| compound | space group | system | theory | remark | ∫(ρ↑ − ρ↓) dV over the atom's Voronoi cell [electrons] |
|---|---|---|---|---|---|
| monoclinic hafnium oxide | - | substitutional F on the O site neighboring substitutional Ba on the Hf site, charge 0, spin 1/2, on the O site with 3 Hf at a mean 2.08 Å, about C1 symmetry, nucleus: Hf with 7 O at 2.00 to 2.76 Å, 2.76 Å from the atom with the most spin | r²SCAN on HSE06 geometries | this charge is never the stable one | -0.009 |
| 4H-silicon carbide | P6_3mc, #186 | substitutional Re on the Si site, 4H polytype, charge +2, spin 1/2, on the quasi-cubic site of Si, about C1 symmetry, nucleus: Si with 4 C at 1.87 to 1.94 Å, 3.18 Å from the atom with the most spin | r²SCAN on HSE06 geometries | - | 0.016 |